* TiSnS4 (space group #156), +2% biaxial strain in the (0001) plane: PBE+D3(BJ) E(ε) − E(0) 7.601 meV/atom, average in-plane normal stress (+ tensile, − compressive) 2.976 GPa
* Bi2FeAlO6 (space group #146), +1.5% biaxial strain in the (0001) plane, other dimensions held: MACE-MPA-0 (machine-learned potential) E(ε) − E(0) 5.458 meV/atom, average in-plane normal stress (+ tensile, − compressive) 4.564 GPa
* In2AlGaO6 (space group #8), -0.8% biaxial strain in the (001) plane: DFT (PBEsol) E(ε) − E(0) 0.939 meV/atom, average in-plane normal stress (+ tensile, − compressive) -1.296 GPa
* ScBi2FeO6 (space group #146), +2% biaxial strain in the (0001) plane, other dimensions held: PET-OMat-S (machine-learned potential) (remark: not the ground state) E(ε) − E(0) 9.643 meV/atom, average in-plane normal stress (+ tensile, − compressive) 5.319 GPa
* InGaAs2 (space group #156), +1.6% biaxial strain in the (0001) plane: r2SCAN meta-GGA E(ε) − E(0) 5.532 meV/atom, average in-plane normal stress (+ tensile, − compressive) 2.101 GPa
* Au5Cu3Sn8 (space group #10), -1% uniaxial strain along [001]: PET-MAD-S 1.6 (machine-learned potential) E(ε) − E(0) 0.824 meV/atom, tension-positive uniaxial stress -1.268 GPa
* ScCu2InO4 (space group #164), -1% biaxial strain in the (0001) plane: MACE-MPA-0 (machine-learned potential) E(ε) − E(0) 1.764 meV/atom, average in-plane normal stress (+ tensile, − compressive) -2.106 GPa
* rutile MgF2 (space group P42/mnm), +3% biaxial strain in the (001) plane: PET-MAD-S 1.6 (machine-learned potential) E(ε) − E(0) 11.46 meV/atom, average in-plane normal stress (+ tensile, − compressive) 5.377 GPa
* Li2Pt7Pd7 (space group #8), +0.8% biaxial strain in the (010) plane: PET-OMat-S (machine-learned potential) E(ε) − E(0) 1.682 meV/atom, average in-plane normal stress (+ tensile, − compressive) 2.204 GPa
* AgCd2AlS4 (space group #31), +3% biaxial strain in the (001) plane: PBE+D3 (remark: doubtful: it includes the strain energy of another functional's geometry) E(ε) − E(0) 10.06 meV/atom
* Na2PtH6 (space group Fm-3m), +2% biaxial strain in the (001) plane: PET-OMat-S+D3(BJ) (machine-learned potential) E(ε) − E(0) 1.292 meV/atom, average in-plane normal stress (+ tensile, − compressive) 0.995 GPa
* GeBiSbTe4, 2D slab, +2% biaxial strain in its plane: DFT (PBE) E(ε) − E(0) 5.644 meV/atom, avg. in-plane σ2D (tension > 0) 1.889 N/m
* Ge2Si3 (space group Cm), -3% biaxial strain in the (010) plane, other dimensions held: GFN1-xTB (tight binding) E(ε) − E(0) 26.30 meV/atom, average in-plane normal stress (+ tensile, − compressive) -6.582 GPa
* GaSe, 2D slab, +2.25% biaxial strain in its plane: PBEsol+D3 E(ε) − E(0) 8.195 meV/atom, avg. in-plane σ2D (tension > 0) 1.971 N/m
* CaTi4S8 (space group #166), +2% uniaxial strain along [11-20], other dimensions held: DFT (PBE) E(ε) − E(0) 3.025 meV/atom, tension-positive uniaxial stress 2.417 GPa
* Pb2Sn4S3Se3 (space group #10), +0.8% biaxial strain in the (001) plane: DFT (PBE) E(ε) − E(0) 0.869 meV/atom, average in-plane normal stress (+ tensile, − compressive) 0.626 GPa
* Cd4ZnSeS4 (space group #8), +1.2% uniaxial strain along [010]: SevenNet-l3i5 (machine-learned potential) E(ε) − E(0) 0.522 meV/atom, tension-positive uniaxial stress 0.547 GPa
* RuOS (space group #31), -1.6% biaxial strain in the (001) plane: DFT (PBEsol) E(ε) − E(0) 8.098 meV/atom, average in-plane normal stress (+ tensile, − compressive) -6.711 GPa
* MgZnO2 (space group #26), +1.6% uniaxial strain along [100]: PET-MAD-S 1.6 (machine-learned potential) E(ε) − E(0) 1.141 meV/atom, tension-positive uniaxial stress 1.930 GPa
* wurtzite InN, -3.6% biaxial strain in the (11-20) plane: GFN1-xTB (tight binding) E(ε) − E(0) 18.51 meV/atom, average in-plane normal stress (+ tensile, − compressive) -4.807 GPa
* TaWN2 (space group Imm2), +0.5% biaxial strain in the (001) plane: PET-MAD-S 1.6 (machine-learned potential) E(ε) − E(0) 0.937 meV/atom, average in-plane normal stress (+ tensile, − compressive) 2.869 GPa
* Rb3Cl2Br (space group #187), +1.2% uniaxial strain along [0001]: DFT (PBE) E(ε) − E(0) 0.396 meV/atom, tension-positive uniaxial stress 0.305 GPa
* SiGe (space group #164), +2.4% biaxial strain in the (11-20) plane, other dimensions held: DFT (PBE) E(ε) − E(0) 13.99 meV/atom, average in-plane normal stress (+ tensile, − compressive) 4.057 GPa
* ZrO2 (space group P42/nmc), +1% uniaxial strain along [110]: DFT-LDA E(ε) − E(0) 1.554 meV/atom, tension-positive uniaxial stress 4.617 GPa
* V3MoO6 (space group #146), +0.8% biaxial strain in the (0001) plane: PET-OMat-S (machine-learned potential) E(ε) − E(0) 1.236 meV/atom, average in-plane normal stress (+ tensile, − compressive) 2.213 GPa
* HfTiNbN3 (space group P3m1), -2.4% biaxial strain in the (0001) plane: PET-MAD-S 1.6 (machine-learned potential) E(ε) − E(0) 12.30 meV/atom, average in-plane normal stress (+ tensile, − compressive) -7.759 GPa
* C14 ScFe2, -3% biaxial strain in the (10-10) plane: PET-OMat-S (machine-learned potential) E(ε) − E(0) 16.70 meV/atom, average in-plane normal stress (+ tensile, − compressive) -6.827 GPa
* HfMoO5 (space group #12), -0.8% uniaxial strain along [100]: DFT (PBE) E(ε) − E(0) 0.520 meV/atom, tension-positive uniaxial stress -1.319 GPa
* As4P3Br3, 2D slab, +1.2% uniaxial strain along a shortest lattice vector: PET-OMat-S (machine-learned potential) E(ε) − E(0) 0.858 meV/atom, 2D uniaxial stress σ (positive in tension) 0.489 N/m
* In2GaAlSb4 (space group #115), -1.2% biaxial strain in the (001) plane: DFT (PBEsol) E(ε) − E(0) 2.036 meV/atom, average in-plane normal stress (+ tensile, − compressive) -0.859 GPa
* In2AlAs2Sb (space group #44), -1.2% biaxial strain in the (010) plane: DFT (PBEsol) E(ε) − E(0) 2.951 meV/atom, average in-plane normal stress (+ tensile, − compressive) -1.294 GPa
* 2H-SiC (space group P63mc), +3.38% shear strain between [0001] and [1-100]: EDIP (force field) E(ε) − E(0) 5.227 meV/atom, shearing stress (τ) 4.733 GPa